Computed values

Ga1 Pt1 Zr4 (I422, No. 97), (100)-oriented surface, 6.7 Å film; r2SCAN meta-GGA; average nearest-neighbor distance 2.742 angstrom; slab thickness between the outermost nuclei 4.800 angstrom; minimum atomic pair distance r_min 2.676 angstrom
Gd2 Ge2 O7 (P1, No. 1); DFT (PBEsol); unit cell dimension a 6.745 angstrom; b 6.755 angstrom; lattice constant c 6.894 angstrom
α-GaN, Re at the Ga position, 6.25% Re; r²SCAN+D3(BJ)-ATM; computed max. energy gap near E_F 2.551 eV; computed E_gap (HOMO-LUMO) 0.000 eV; vs experiment: undoped GaN (wurtzite, P63mc): band gap = 3.44 eV (300 K)
FeCo5 (P-62m), Ru substituting for Fe, 1 in 6; r2SCAN meta-GGA (remark: doubtful); net spin magnetisation per cell 66.4 μB
Ag1 In2 Mn1 Te4 (I-42m, No. 121); r²SCAN+rVV10; DOS within ~0.4 eV of E_F 0.329 states/eV per atom; spin polarization P close to the Fermi level -42.30 %; highest spin magnetic moment among all atomic sites 4.378 μB
ordered Ta0.5Nb0.5C (P-1, No. 2), neutral Nb vacancy (site 1 of 2), 32-atom cell, from the pure elements; r2SCAN meta-GGA; formation energy 4.3 eV
ordered HfS1.5Se0.5 (Pm, No. 6); HSE06+D3 (remark: doubtful); average electron effective mass 0.56 m₀
Al3 Co1 Mn2 (P4/mmm, No. 123); DFT (PBEsol); unit cell dimension a 2.767 angstrom; lattice constant c 9.592 angstrom
Ti2GaN (P63/mmc), Sn substituting for Ti, 1 in 16; rev-vdW-DF2; DOS within ~0.4 eV of E_F 0.454 states/eV per atom
Br1 H2 I1 Sr2 (P4mm, No. 99), neutral I on the Br site, 24-atom cell, from the pure elements; HSE06 hybrid DFT (remark: doubtful: it includes the strain energy of another functional's geometry); formation energy 0.7 eV
As1 Br2 Mg2 Sb1 Te4 (Cm, No. 8); AM05; enthalpy of formation -0.6 eV per atom
M-type GdTaO4 (C2/c, No. 15), (110)-oriented surface, 14.4 Å film; DFT (PBEsol); average nearest-neighbor distance 1.964 angstrom; slab thickness between the outermost nuclei 13.39 angstrom; minimum atomic pair distance r_min 1.845 angstrom